reaction Ru(cod)(CO)3* + O* → Ru(CO)3* + cyclo[CH(O)CH2CH2CHCHCH2CH2CH]* on Ru(0001), cod: 1,5-cyclooctadiene / optB88-vdW//rev-vdW-DF2 (remark: the same calculation in rev-vdW-DF2 missed its lab check; a ligand is bound by another atom than usual; the barrier may be too low, as DFT didn't follow the whole path; a much lower path may exist; only an estimate, as no saddle converged) / activation energy E_a (reference: reactants adsorbed separately): 3.70 eV
the reaction Mo(EtCp)* + O* → Mo(cyclo[C(CH2CH2)CHCHCHCH])* + OH* on Mo(110) / RPBE//rev-vdW-DF2 / activation energy E_a (reference: reactants adsorbed separately): 2.06 eV
adsorbate reaction H2* + Cl* ⟶ HCl* + H* on the (111) surface of rhodium / rev-vdW-DF2 (remark: this method missed its lab check; only an estimate, as no saddle converged) / activation energy E_a (reference: reactants adsorbed separately): 1.46 eV